DFT results

According to optB88-vdW, Hf$_2$N$_2$AtBr [C2/c] (remark: doubtful: it includes the strain energy of another functional's geometry) has an energy of mixing from HfNAt and HfNBr in the Pmmn structure of -6.750 meV/atom.